When scandium trialuminide (No. 221) (L1_2 structure, equibiaxial tension in the (110) plane with equal in-plane strains, free along the normal) is calculated with r2SCAN, the distance between the Al-Al neighbours that the load stretches most (at 0% biaxial strain) is 2.887 Å, the distance between the Al-Al neighbours that the load stretches most (at 0.8% biaxial strain) is 2.910 Å, the distance between the Al-Al neighbours that the load stretches most (at 2% biaxial strain) is 2.945 Å, the distance between the Al-Al neighbours that the load stretches most (at 4% biaxial strain) is 3.002 Å, the distance between the Al-Al neighbours that the load stretches most (at 6% biaxial strain) is 3.060 Å and the distance between the Al-Al neighbours that the load stretches most (at 8% biaxial strain) is 3.118 Å.

When platinum dialuminide (No. 225) (CaF2-type, under pure shear stress on (111) along [11-2]) is calculated with r2SCAN (remark: past the first instability in r2SCAN), the distance between the Al-Al neighbours that the load stretches most (at 17.5% shear strain) is 3.252 Å, the distance between the Al-Al neighbours that the load stretches most (at 21% shear strain) is 3.352 Å, the distance between the Al-Al neighbours that the load stretches most (at 24.5% shear strain) is 3.452 Å, the distance between the Al-Al neighbours that the load stretches most (at 28% shear strain) is 3.563 Å, the distance between the Al-Al neighbours that the load stretches most (at 31.5% shear strain) is 3.681 Å and the distance between the Al-Al neighbours that the load stretches most (at 33% shear strain) is 3.744 Å.

When V2AlC (P63/mmc) (MAX-phase structure, in tension along [2-1-10], other stresses relaxed) is calculated with r2SCAN (remark: run without spin, though a magnetic state lies lower at the highest stress; past the first instability in r2SCAN), the distance between the Al-Al neighbours that the load stretches most (at 20% tensile strain) is 3.461 Å, the distance between the Al-Al neighbours that the load stretches most (at 22.5% tensile strain) is 3.534 Å, the distance between the Al-Al neighbours that the load stretches most (at 25% tensile strain) is 3.606 Å and the distance between the Al-Al neighbours that the load stretches most (at 27.5% tensile strain) is 3.678 Å.